[r2SCAN meta-GGA] ZrTiSn (P4/nmm), Sn-119 Mossbauer data: chemical isomer shift of tin relative to SnO2 or CaSnO3 = 1.66 mm/s, ΔEQ(Sn) = 0.19 mm/s, electric field gradient Vzz at Sn = -2.29 ×10²¹ V/m², Sn quadrupolar asymmetry parameter ηQ = 0.00